{"formula": "Ge DB (O_3 back-bonds) with added H near the GeO2/Ge(111) interface", "case": "in the amorphous GeO2, 5.9 Å away from interface 2", "xc": "r2SCAN", "remark": "one site in one model; a lower structure may be missing; not checked against measurements", "Eb (>0 bound) vs. interstitial H at 4.7 Å in a-GeO2, EF = E_CBM(Ge) [eV]": 1.44}